A (010) slab of HfCo6Zn5 (thickness ≈ 12 Å, indexed as {110} in the underlying cubic cell, Li substituted for the outermost Zn) was studied in N12, where its work function Φ equals 2.8 eV.
The (100) surface of ZrCuGeAs (space group P4/nmm) (7.4 Å film) was studied in r²SCAN+SOC, where its work function Φ equals 4.6 eV.
a CuZnTe2(11-20) slab (space group P3m1, trigonal) (4.1-Å-thick slab) was studied in PBEsol+D3(BJ), where its work function Φ equals 5.3 eV.
a LaRh6In5(0 1 0) slab (space group Cmmm, orthorhombic) (6.8-Å-thick slab) was studied in HSE06, where its work function Φ equals 4.4 eV.
The (001) surface of CoVO4 (space group C2/m) (5.9 Å film) was studied in r²SCAN, where its work function Φ equals 6.0 eV.
a ZrNiAuAl(10-10) slab (space group P-3m1, trigonal) (3.7-Å-thick slab) was studied in r²SCAN+SOC, where its work function Φ equals 3.8 eV.
The (100) surface of Pt4Cu3 (space group I4/mmm) (5.4 Å film) was studied in HSE06, where its work function Φ equals 5.3 eV.
a CaYO4(0 1 0) slab (space group Cm, monoclinic) (5.6-Å-thick slab) was studied in r²SCAN, where its work function Φ equals 5.1 eV.